Computed values

intermetallic Ti2ZnPb [P4/mmm, tetragonal], at the lattice parameters of Ti2ZnGa
functional: HSE
DOS within ~0.2 eV of EF: 0.426 states/eV per atom
Fermi velocity averaged over the Fermi surface: 5.696 10⁵ m/s

Ti4InGeN2 [P-6m2]
functional: HISS
DOS within ~0.2 eV of EF: 0.378 states/eV per atom

RhCuTe4 (rhodium copper telluride) [P2/m, monoclinic]
functional: r2SCAN+SOC
DOS within ~0.2 eV of EF: 0.318 states/eV per atom

intermetallic InSn2 [C2/m, monoclinic]
functional: HISS
remark: doubtful: the k-mesh, or the interpolation on it, may be too coarse
DOS within ~0.2 eV of EF: 0.498 states/eV per atom
Fermi velocity averaged over the Fermi surface: 10.86 10⁵ m/s

intermetallic TaMo5 [Cmmm, orthorhombic], under 5 GPa pressure
functional: LDA
DOS within ~0.2 eV of EF: 0.510 states/eV per atom

MgSrAu2Zn2 [P-3m1]
functional: GGA-PBEsol
DOS within ~0.2 eV of EF: 0.402 states/eV per atom
VRH shear modulus G: 26.18 GPa
VRH-averaged elastic modulus E: 69.34 GPa
C11: 131.8 GPa
C12: 69.54 GPa
C13: 37.60 GPa

intermetallic NiBi2 [C2/m, monoclinic], [001] axis strained uniaxially by +0.8%
functional: vdW-DF2
DOS within ~0.2 eV of EF: 0.481 states/eV per atom

ZrWSe4 [P2/m], on the lattice of ZrTiSe4
functional: LDA
DOS within ~0.2 eV of EF: 0.597 states/eV per atom

intermetallic LaAu2Cd2 [I4/mmm, tetragonal], at the lattice parameters of LaAu2Ag2
functional: SOGGA
DOS within ~0.2 eV of EF: 0.436 states/eV per atom

FeSr2O2F2 [I4/mmm, tetragonal]
functional: r²SCAN
DOS within ~0.2 eV of EF: 0.093 states/eV per atom
spin polarisation near the Fermi level: -42.97 %
maximum site-projected spin moment: 3.358 μB

Sn4SiGe5 [Imm2]
functional: LDA
DOS within ~0.2 eV of EF: 0.087 states/eV per atom

CuCaAsN [P4/nmm, tetragonal]
functional: BEEF-vdW
DOS within ~0.2 eV of EF: 0.223 states/eV per atom

intermetallic LaYPd2 [Fm-3m, cubic]
functional: WC
DOS within ~0.2 eV of EF: 0.733 states/eV per atom
Fermi velocity averaged over the Fermi surface: 5.401 10⁵ m/s

La2MnCoSi6 (lanthanum manganese cobalt silicide) [Amm2, orthorhombic]
functional: r2SCAN+SOC
DOS within ~0.2 eV of EF: 0.406 states/eV per atom

CaAg2Ge2 (calcium silver germanide) [I4/mmm, tetragonal], [110] axis strained uniaxially by +1%
functional: HSE
DOS within ~0.2 eV of EF: 0.263 states/eV per atom
ΔE vs. the undeformed cell: 0.266 meV/atom
stress along the uniaxial loading direction (positive for tension): 0.604 GPa

intermetallic AgCuAl4 [P3m1, trigonal]
functional: r2SCAN+D3(BJ)
remark: doubtful
DOS within ~0.2 eV of EF: 0.331 states/eV per atom

La2IrGaSb (lanthanum iridium gallium antimonide) [P4/mmm, tetragonal]
functional: mBEEF
DOS within ~0.2 eV of EF: 0.468 states/eV per atom

Zr2InSn [P4/mmm]
functional: WC
DOS within ~0.2 eV of EF: 0.576 states/eV per atom
Fermi velocity averaged over the Fermi surface: 4.951 10⁵ m/s

intermetallic MgCdInBi [Pmmm, orthorhombic], [001] axis strained uniaxially by -1.6%
functional: LDA
DOS within ~0.2 eV of EF: 0.414 states/eV per atom
Fermi velocity averaged over the Fermi surface: 9.430 10⁵ m/s
ΔE vs. the undeformed cell: 0.905 meV/atom
stress along the uniaxial loading direction (positive for tension): -0.659 GPa

intermetallic TiCoCuAl [Pmm2, orthorhombic]
functional: HSE
DOS within ~0.2 eV of EF: 0.533 states/eV per atom
Fermi velocity averaged over the Fermi surface: 4.304 10⁵ m/s

MgRuGe2O6 [C2/m], on the lattice of MgRuPb2O6
functional: LDA
DOS within ~0.2 eV of EF: 0.483 states/eV per atom
maximum site-projected spin moment: 0.001 μB

Mg3Ir2ZnSi2 (magnesium iridium zinc silicide) [P3m1, trigonal]
functional: rVV10
DOS within ~0.2 eV of EF: 0.227 states/eV per atom

3R-niobium diselenide [R3m, rhombohedral], [11-20] axis strained uniaxially by -1.5%
functional: rVV10
DOS within ~0.2 eV of EF: 0.975 states/eV per atom
Fermi velocity averaged over the Fermi surface: 2.265 10⁵ m/s
ΔE vs. the undeformed cell: 1.937 meV/atom
stress along the uniaxial loading direction (positive for tension): -1.836 GPa

α-IrV, [100] axis strained uniaxially by -1%
functional: PBEsol+SOC
remark: doubtful: the average over energy may be far from the value at the Fermi level itself, and can even change the other way
DOS within ~0.2 eV of EF: 0.677 states/eV per atom